| compound | space group | system | functional | me* [m0] |
|---|---|---|---|---|
| vacancy-ordered double perovskite K2SnBr6 | Fm-3m, No. 225 | at the lattice parameters of K2SeBr6 | GGA-PBE | 0.29 |
| ordered Cd0.5Mg0.375Zn0.125Te | I-4m2, No. 119 | under 1 GPa pressure | GGA-PBEsol | 0.11 |